{"compound": "am-InGaZnO4", "system": "Ga atom (neighbours O at 1.86, 1.89, 1.89, 1.98 and 2.18 Å; nearest metal Zn at 2.91 Å; 4.01 Å from the defect) at interstitial H (charge 0; as H on metal; nearest metals Zn at 1.7 Å, Ga at 2.4 Å, In at 2.7 Å, Zn at 2.8 Å and Ga at 2.9 Å)", "method": "r2SCAN meta-GGA", "remark": "a learned potential made the glass; the structure isn't a minimum in HSE06; this form is never the stable one in HSE06", "s-channel spin population in the atom's projector augmented-wave sphere [electrons]": -0.001, "atomic p spin population (PAW sphere) [electrons]": 0.000, "spin-up minus spin-down d occupation in the atom's PAW sphere [electrons]": 0.001}